Calculations on gaseous Ni(EtCp) (name: (ethylcyclopentadienyl)nickel) with B2GP-PLYP-D3(BJ)//ωB97X-D3(BJ) (remark: not checked against measurements) yield a vertical electron affinity of 0.64 eV.